With r2SCAN+rVV10, we obtain for ZnHg₂Te₃ (space group Cc, no. 9) an average net Bader charge per Hg atom of 0.17 e, an average net Bader charge per Zn atom of 0.59 e and an average net Bader charge per Te atom of -0.31 e.